Calculated properties

r2SCAN+rVV10 predicts that AlMe2Cl adsorbate on pristine InAs(110) (0.64 intact molecules per nm²) has a shortest bond from adsorbate Cl to surface In of 2.69 Å, a shortest bond from adsorbate Al to surface As of 2.54 Å, a largest change in Al-Cl bond length on adsorption of 0.160 Å and a largest change in Al-C bond length on adsorption of 0.042 Å.